Calculated properties

We ran harmonic transition-state theory on RPBE//rev-vdW-DF2 on Si3H8* dissociation to SiH3SiH2SiH2* + H* on the (111) face of Si-terminated NiSi2 carrying 1.7 PF3 per nm² (lateral cell area: 1.15 nm²) (remark: an adsorbed state may be short-lived; only an estimate, as no saddle converged) and found that its log₁₀(k_−1/s⁻¹), reverse step, per site with θ = 1 for each reacting adsorbate, T = 300 °C is -0.6. We ran DFT (PBEsol) on a single Ta adatom on the V(110) surface (remark: the same calculation in r2SCAN+rVV10 missed its lab check on barriers) and found that its ΔE_hop, easy direction is 0.201 eV. When an O atom (neighbours Zn at 1.90 Å (which has 4 O), Zn at 2.07 Å (4 O), In at 2.24 Å (5 O), In at 2.26 Å (6 O)) in non-crystalline In-Zn oxide of metal composition In:Zn = 1:2 (defect-free quenched configuration #4, spectral broadening 1 eV, measured ZnO peak used as the energy calibration standard) is calculated with LAK with a full core hole on r2SCAN geometries (remark: not checked against measurements; a learned potential made the glass), the O K-edge XANES peak height (absolute cross section, peak 1 of 3) is 0.94 Mb, the O K-edge XAS peak cross-section (peak 2 of 3) is 0.83 Mb and the maximum cross-section of the 3rd of 3 peaks in the O K-edge absorption spectrum is 0.39 Mb. We ran PBEsol ΔSCF on r2SCAN+rVV10 geometries on a surface Hf atom (bonded to 6 O, and to Cl of the adsorbate; 1.3 Å below the adsorbate-free surface's top heavy atom; one of 4 alike) beside reacted PCl3 (split into Cl2P (on Hf and O) and Cl (on Hf)) on bare monoclinic HfO2(-111) (coverage 0.76 per nm²) (remark: its lab check passed, but had no case like this; other products may be lower; less sure for a transition metal in a compound) and found that its EB(Hf 4f7/2) − EB(substrate Hf 4f7/2) is 0.13 eV. We ran r2SCAN+rVV10 on the etch step (*C)2(*CH)CH + H(g) → (*C)(*CH)CH2 + *C• (H• breaking the C-C back bond) on C(100)-(2×1):H diamond, singly H-terminated dimer atoms (A = 1.01 nm² per surface cell) (remark: not checked against measurements) and found that its E_ads before reaction (negative = bound) is -0.09 eV and its E(product) − E(separated reactants) is 0.51 eV. We ran transition-state theory with Eckart tunneling on PBE0-D3(BJ)//ωB97X-D3(BJ) on the gas-phase ligand exchange Nb(CH3)3Cl2 + SiH3N(CH3)2 → Nb(N(CH3)2)(CH3)3Cl + SiH3Cl (remark: not checked against measurements) and found that its log10 k_HPL at 100 °C (k in cm³/molecule/s) is -25.7, its log10 k_HPL at 200 °C (k in cm³/molecule/s) is -23.7, its log10 k_HPL at 300 °C (k in cm³/molecule/s) is -22.4 and its log10 k_HPL at 400 °C (k in cm³/molecule/s) is -21.4. When the polar Pca2₁ phase of ZrO2 with 9.38 cat.% La and 9.38 cat.% V (zero external stress, random alloy modelled by one Zr26La3V3O64 SQS) is calculated with r2SCAN meta-GGA (remark: not checked against measurements; the polar phase is strongly distorted), the average high-frequency dielectric constant ε∞ is 5.12. When a nitrogen substitutional on oxygen adjacent to a zirconium substitutional on aluminum in α-Al2O3 (#167) (charge +1, spin 1/2, about C1 symmetry, nucleus: Zr with 5 O at 1.97 to 2.17 Å and 1 N at 2.18 Å, part of the defect, 2.18 Å from the atom with the most spin) is calculated with HSE06 hybrid DFT (remark: the isotropic part lacks core polarization), the b(⁹¹Zr) (axial hf coupling, A∥ = a + 2b) is -11.3 MHz. We ran HSE06 hybrid DFT on a chlorine substitutional on carbon adjacent to a hydrogen interstitial in 4H-SiC (at the k site of the C sublattice, magnetization 1 μB (charge state +1) and 0 μB (charge state 0), metastable geometry in charge state 0) (remark: depends on the cell's size; such energies were too low in their lab check) and found that its vertical emission energy for radiative capture of an electron by the defect in charge state +1 is 0.13 eV, its vertical defect-to-conduction-band transition energy, initial charge 0 is 0.93 eV, its vertical photoluminescence energy for hole capture at charge 0 is 2.21 eV and its vertical photoionization energy for hole emission from charge state +1 is 3.01 eV. When N on O's site next to N on O's site in α-quartz GeO2 (P3121) (charge -1, spin 1/2, about C1 symmetry, nucleus: Ge with 3 O at 1.74 to 1.77 Å and 1 N at 1.81 Å, 1.81 Å from the atom with the most spin) is calculated with HSE06 hybrid DFT (remark: this charge is never the stable one; the isotropic part lacks core polarization), the ⁷³Ge A-tensor principal component with the smallest absolute value is 21.1 MHz, the principal HFCC A(⁷³Ge), intermediate in magnitude is 22.2 MHz and the ⁷³Ge principal hyperfine coupling constant (largest in magnitude) is 23.3 MHz. We ran r2SCAN meta-GGA on an In atom (neighbours O at 2.02, 2.10, 2.11, 2.12 and 2.33 Å; nearest metal In at 3.09 Å; 4.46 Å from the defect) at an O vacancy (charge +1; the missing O was bonded to 3 In; nearest metals In at 2.2 Å, In at 2.3 Å, In at 2.8 Å, Zn at 3.6 Å and In at 3.7 Å) in amorphous In-Ga-Zn oxide (In:Ga:Zn = 10:1:1) (remark: not checked against measurements; a learned potential made the glass; it may ionize in a larger cell; this method's Ga and In couplings were 30 to 70% too small in two measured radicals; the isotropic part lacks core polarization; this form is never the stable one in HSE06) and found that its a_iso(¹¹⁵In) is 88.1 MHz, its smallest-magnitude principal value of the ¹¹⁵In hyperfine tensor is 84.2 MHz, its intermediate-magnitude principal value of the ¹¹⁵In hyperfine tensor is 84.8 MHz and its ¹¹⁵In HFCC (largest-magnitude principal component) is 95.4 MHz. When a phosphorus substitutional on silicon adjacent to a missing oxygen atom in zircon-type HfSiO4 (charge -1, atom: Hf with 7 O at 1.99 to 2.36 Å, 2.3 Å from the defect) is calculated with r2SCAN ΔSCF (remark: such values missed their lab check, which had only other elements; the frozen core may make Hf's shifts 10 to 20% too large), the ΔEB(Hf 4f) relative to the perfect crystal is -0.97 eV, the initial-state component of the hafnium 4f XPS chemical shift, referenced to the defect-free host is -0.72 eV and the ΔEB(Hf 4f) due to final-state effects (vs. the pristine host) is -0.25 eV. We ran r2SCAN on r2SCAN+rVV10 geometries on a Cl atom (in Cl5Si2; bonded to Si; Cl-Si 2.08 Å) of reacted Si2Cl6 (split into Cl5Si2 (on Cu) and Cl (on Cu)) on Cu(100) (clean surface) (adsorbed at an areal density of 0.99/nm²) (remark: other products may be lower) and found that its ground-state q_Bader(Cl) is -0.74 e, its q_Bader(Cl) with the core hole (hole charge included) is -0.08 e and its number of electrons gained by the adsorbate on core-hole formation from Bader analysis, which overestimates the charge transfer is 0.54. When TiBr4* dissociation to TiBr3* + Br* on the (110) face of Al-terminated Al3Ti carrying 5.7 C2H5 per nm² (lateral cell area: 1.4 nm²) is calculated with r2SCAN+rVV10//rev-vdW-DF2 (remark: the same calculation in rev-vdW-DF2 missed its lab check on clean surfaces' barriers; the barrier may be too high, as the path starts above the reactants' lowest state; the program warned about an electronic state; the layer rearranges into a higher form than its reference, and a lower one may exist; only an estimate, as no saddle converged; it binds differently on the clean surface; the clean surface's value is doubtful), the ΔEa,app (covered − clean), with gas-phase reference states is 2.64 eV. When Au on Zn's site in zinc-blende ZnS (F-43m) (net spin 1 μB at charge 0 and 0 μB at charge -1) is calculated with r2SCAN meta-GGA (remark: this method missed its lab check), the (0/1−) thermodynamic transition level above the valence band edge is 0.70 eV and the (0/1−) thermodynamic transition level below the conduction band edge is 2.01 eV. Experimentally, ZnS (phase not stated) has a defect level above the valence band of 1200 meV (for Au, acceptor). When a single Pt adatom at a triangular-microfacet step edge (B step) on the (111) face of Au is calculated with transition-state theory on RPBE with r2SCAN+rVV10's prefactor (remark: the same calculation in r2SCAN+rVV10 missed its lab check on barriers; the adatom is metastable, as it's lower once it enters or rearranges the surface), the k_edge per path for hopping along the step foot (T = 25 °C) is 5200 s⁻¹, the k_edge per path for hopping along the step foot (T = 100 °C) is 270000 s⁻¹, the k_edge per path for hopping along the step foot (T = 250 °C) is 2.5e+07 s⁻¹ and the k_edge per path for hopping along the step foot (T = 400 °C) is 3.1e+08 s⁻¹. We ran HSE06 ΔSCF on r2SCAN+rVV10 geometries on a surface Si atom (bonded to H, Si and Ge, and to C of the adsorbate; 0.1 Å above the adsorbate-free surface's top heavy atom) beside reacted C2H2 (inserted into a surface Ge-Si bond) on H/Si0.5Ge0.5(100)-(2×1) with two H per dimer, one on each atom (adsorbed at an areal density of 0.82/nm²) (remark: one random arrangement of the alloy; other products may be lower) and found that its BE(Si 2p3/2) relative to E_vac of the surface prior to adsorption (single-line experimental calibration) is 104.37 eV and its EB(Si 2p3/2) − EB(substrate Si 2p3/2) is 0.36 eV. When the homogeneous gas-phase protolytic reaction between Ga(C2H5)2F and HF producing Ga(C2H5)F2 and C2H6 is calculated with ωB97X-D3(BJ), the ΔS‡(298 K, 1 bar) relative to separated reactants on the singlet surface is -142.5 J/(mol K) and the zero-point energy correction to the activation enthalpy from separated reactants (singlet pathway) is -0.1 kJ/mol. We ran r2SCAN meta-GGA on an As dangling bond (back-bonded to two Ga) near the Al2O3/As-terminated GaAs(001) interface (0.7 Å into the GaAs from interface 1, the upper As-terminated (001) face of GaAs against Al2O3, total charge -1, reaction: As-H + H in a bond of the channel → bare As + H2) (remark: one path at one site in one model; the bonds that change differ from those named; the H2 is bound to the site; an end point may not be fully relaxed; more than one step, with one saddle converged; not checked against measurements) and found that its forward barrier height is 1.54 eV. We ran HSE06 hybrid DFT on V_Si near the SiO2/Si(111) interface (8.0 Å on the Si side of interface 1, site bonded to 4 Si atoms) (remark: one site in one model; a metastable level; a nearby site is lower; a lower state of another sort isn't counted; this method missed its lab check; includes rebonding) and found that its vertical charge transition level above the Si VBM (charge -1 → -2) is 1.36 eV, its energy gained by relaxing the defect in charge state -2 from the geometry of charge state -1 is 0.54 eV, its vertical charge transition level above the Si VBM (charge -2 → -1) is 0.67 eV, its energy gained by relaxing the defect in charge state -1 from the geometry of charge state -2 is 0.16 eV and its mass-weighted atomic displacement on charge capture or emission, ΔQ (-1/-2) is 7.9 amu^½ Å. We ran HSE06 hybrid DFT on a nitrogen substitutional on oxygen adjacent to a nitrogen substitutional on oxygen in bixbyite Y2O3 (charge +3, spin 1/2, about C1 symmetry, nucleus: Y with 5 O at 2.15 to 2.31 Å and 1 N at 2.62 Å, 3.35 Å from the atom with the most spin) (remark: the isotropic part lacks core polarization) and found that its ⁸⁹Y principal hyperfine coupling constant (smallest in magnitude) is -7.22 MHz, its ⁸⁹Y HFC principal value (middle in magnitude) is -7.27 MHz and its ⁸⁹Y HFC principal value (largest in magnitude) is -12.5 MHz. We ran r2SCAN meta-GGA on a sodium substitutional on tin in ordered inverse spinel Zn2SnO4 (#91) and found that its unpaired electron count at charge +1 is 0.0, its unpaired electron count at charge 0 is 1, its unpaired electron count at charge -1 is 0.0, its unpaired electron count at charge -2 is 1 and its unpaired electron count at charge -3 is 0.0. When the reaction O-Ni(acac)* + H2O → O-Ni(OH)* + Hacac (co-reactant's ligand exchange; following O-H* + Ni(acac)2 → O-Ni(acac)* + Hacac; the grafted Ni is bonded to one O and one OH of the surface) on low-cristobalite SiO2(101) with 4.9 single silanol groups per square nanometre (lateral cell area of 1.63 nm²) is calculated with transition-state theory on r2SCAN+rVV10 (remark: this method missed its lab check on barriers; the products lie above the transition state; the saddle may be that of another motion), the log10 of the surface reaction rate constant in s⁻¹, starting from the adsorbed state, at 400 °C is -0.2. We ran r2SCAN meta-GGA on Ru substituting for Co at the coincidence interface of Si-terminated CoSi2(111) with Si-terminated 3C-SiC(111) (1.10 nm² of interface per solute atom, surface cell ratio 9:13, relative rotation 13.9°, residual SiC strain 1.5% / 1.5%) (remark: not checked against measurements; an idealized interface, with no sites tried inside the SiC) and found that its surface segregation energy of a substitutional solute from bulk CoSi2 onto the CoSi2 fracture surface (< 0 when bound) is -0.63 eV. We ran PBE0-D3(BJ) on r2SCAN+rVV10 geometries on the reaction Si-O + H2 → Si-H + H-O of one molecule with one Si-O bond in amorphous SiOₓ with x = 1.5 (modelled as Si44O66) (at one 1.65 Å bond picked for a low product, with the attacked Si bonded to 2 O and 2 Si, and the leaving O to 2 Si at an angle of 153° to the bond) (remark: barely checked against measurements; the glass is a bond-switching model; probably about 0.2 eV too low, to judge by coupled cluster on molecules) and found that its transition-state energy relative to the gas-phase molecule and pristine glass is 2.01 eV and its activation barrier ΔE‡ referenced to the molecule's most stable precursor state at the bond is 2.00 eV. When NH2NH adsorbed on Mo(110) with a precoverage of 1.7 C6H6 nm⁻² (lateral cell area: 1.75 nm²) is calculated with RPBE//rev-vdW-DF2 (remark: the same calculation in rev-vdW-DF2 missed its lab check on clean surfaces), the E_f (vs. NH3(g), H2(g)) is 0.98 eV. When the etch step *AsH2 + *AsH → *As + AsH3(g) (AsH3 forming from AsH2 and a neighbouring AsH; once the site has reacted with 3 HF) on (110) face of GaAs with no preadsorbed species (1.35 nm² slab model) is calculated with rev-vdW-DF2//r2SCAN+rVV10 (remark: not checked against measurements; a higher saddle may lie on the way; the initial surface may have a lower form; the reference surface relaxed to a lower form; the saddle covers only a later part of the step), the activation energy is 1.39 eV. When a manganese substitutional on gallium adjacent to a silicon substitutional on gallium in GaN (charge 0, spin 5/2, about Cs symmetry, nucleus: Mn with 4 N at 2.07 to 2.13 Å, part of the defect and with the most spin) is calculated with PBEsol on HSE06 geometries (remark: not checked against measurements), the ⁵⁵Mn NQCC (eQV_zz/h) is 17.9 MHz. We ran r2SCAN+rVV10 on rescaled r2SCAN geometries on Ar trapped at a vacancy in Ta (#229) (Ar coordinated by 9 Ta, vacancy formation energy included, referenced to Ar gas) (remark: not checked against measurements) and found that its dissolution energy neglecting zero-point vibrations is 7.17 eV and its solution energy including r2SCAN zero-point energy is 7.20 eV. We ran DD-r2SCAN on C on O's site next to a vacancy of O in β-Ga2O3 (C2/m) (on the O site with 4 Ga neighbours at a mean 2.01 Å and the O site with 3 Ga neighbours at a mean 1.87 Å, net spin 0 μB at charge +2 and 1 μB at charge +1, in a metastable form at charge +1) (remark: one charge is never the lowest (negative U); one vibration describes it poorly; the host also self-traps holes; such values missed their lab check) and found that its free-to-bound emission linewidth at 0 K (hole capture in charge state +1) is 0.47 eV. We ran r2SCAN+rVV10 on polar orthorhombic (Pca21) HfO2 with Y on 3.12% of the cation sites and V on 3.12% of the cation sites (stress-free, one quasi-random Hf30YVO64 cell, uniform polarization reversal with the polar and spacer layers swapping roles) (remark: not checked against measurements; another path to the same state is lower) and found that its polarization reversal barrier is 71.6 meV per formula unit. When H interstitial near the interface between HfO2 and Ga-terminated GaAs(001) (5.4 Å into the GaAs from interface 2, the lower cation-terminated (001) face of GaAs against HfO2, bonded to 1 As + 1 Ga at charge +1, bonded to 1 Ga at charge -1) is calculated with HISS (remark: one site in one model; a metastable level in HSE06; the same calculation in HSE06 missed its lab check), the Fermi level position above the GaAs VBM where the stable charge state changes between +1 and 0 is 1.40 eV.